Q: What does DFT-PBEsol give for Nb2Al (I4/mmm) (fixed Nb2In cell)?
A: The elastic constant C13 is 61.37 GPa, the elastic constant C33 is 117.2 GPa, the elastic constant C44 is 51.11 GPa, the Poisson's ratio (Hill average) is 0.314, the longitudinal speed of sound in a polycrystal is 4.889 km/s and the transverse speed of sound in a polycrystal is 2.544 km/s.

Task: estimate the DFT (LDA) result for titanium diselenide (R-3m).
Answer: elastic constant C13 19.82 GPa, elastic constant C33 53.58 GPa, elastic constant C44 1.54 GPa and Poisson's ratio (Hill average) 0.355

Task: estimate the optB88-vdW result for PtPd2In (P4/mmm).
Answer: elastic constant C13 139.4 GPa, elastic constant C33 180.9 GPa, elastic constant C44 67.27 GPa, Poisson's ratio (Hill average) 0.374, longitudinal speed of sound in a polycrystal 4.029 km/s and transverse speed of sound in a polycrystal 1.808 km/s

Q: What does DFT-r2SCAN give for CdBe2S2Se (R3m)?
A: The elastic constant C13 is 41.10 GPa, the elastic constant C33 is 186.1 GPa, the elastic constant C44 is 28.97 GPa, the Poisson's ratio (Hill average) is 0.288, the longitudinal speed of sound in a polycrystal is 5.456 km/s and the transverse speed of sound in a polycrystal is 2.975 km/s.